{"compound": "Sr2PtCu3Ge4", "space_group": "P-4m2", "method": "r2SCAN", "⟨V_Bader⟩(Sr) [Å³]": 17.8, "⟨V_Bader⟩(Pt) [Å³]": 23.7, "⟨V_Bader⟩(Cu) [Å³]": 15.8, "⟨V_Bader⟩(Ge) [Å³]": 20.2}
{"compound": "Ni7Ge4", "space_group": "P-6m2, No. 187", "method": "r2SCAN", "unscreened free-electron (Drude) plasma energy [eV]": 4.93, "lowest unscreened intraband plasma energy over electric-field directions [eV]": 3.46, "ħω of the lowest plasmon [eV]": 19.42, "localized surface plasmon resonance quality factor −ε_1/ε_2 at 633 nm": 0.19, "solar absorptivity of the opaque material [%]": 42, "fraction of daylight transmitted by a 10-nm-thick film [%]": 35}